MACE-MPA-0 (machine-learned potential) predicts that Co$_{2}$Sn$_{3}$ [P$\bar{4}$c2, #116] has a formation energy per atom of 0.0 eV per atom.